Computed values

Task: estimate the r2SCAN+rVV10 result for the AgBaFS (102) surface [P4/nmm].
Answer: valence band maximum below the vacuum level 4.2 eV

Q: What does r2SCAN+rVV10 give for La4Sb2Te [I-42d]?
A: The B_0 is 61 GPa.